First-principles data

According to r²SCAN+U, MoO8P2Sn (C2/m) has a me* of 11.00 m_0.

According to r²SCAN+rVV10, CsHIKO (P2_1/m) has a me* of 0.38 m_0.

According to r2SCAN meta-GGA, BaP8 (P-1) has a me* of 0.70 m_0.

At the r²SCAN+U+rVV10 level, CrF6Ge2 (C2/c) shows a me* of 6.70 m_0.

According to r2SCAN meta-GGA, CsF6Se (R-3m) has a me* of 6.30 m_0.

At the r²SCAN+U+rVV10 level, Cl9Mn2PdTl3 (P-3m1) shows a me* of 0.81 m_0.

At the r²SCAN+rVV10 level, Ba2I2O (Ibam) shows a me* of 0.53 m_0.

At the r²SCAN+rVV10 level, C4H4ClNOS (P2_1/c) shows a me* of 4.10 m_0.

According to r2SCAN meta-GGA, Gd2HfO5 (C2/c) has a me* of 2.00 m_0.

According to r2SCAN meta-GGA, Ca2CuO3 (Immm) has a me* of 1.70 m_0.

At the r²SCAN+rVV10 level, C20H12N2O4Pb (P-1) shows a me* of 4.10 m_0.

At the r2SCAN meta-GGA level, Ag3F2O (C2/m) shows a me* of 1.00 m_0.